Computed values

Ti₂Bi₃Sb (space group Fmm2)
functional: r2SCAN
magnetic moment: 0.0 Bohr magnetons per atom

Ti₃RhPtIn₃ (space group P6̄)
functional: r2SCAN
mean atoms-in-molecules (AIM) basin volume for Ti: 10.9 Å3
mean atoms-in-molecules (AIM) basin volume for Rh: 21.3 Å3
mean atoms-in-molecules (AIM) basin volume for Pt: 23.3 Å3
mean atoms-in-molecules (AIM) basin volume for In: 21.8 Å3

PdPt9Cu2 (space group P4/mmm)
functional: r2SCAN
real part of the relative permittivity at 633 nm: -21
imaginary dielectric function ε2(633 nm): 22

KSrZnF₆ (space group Imma)
functional: r2SCAN
conduction-band effective mass: 13.00 m0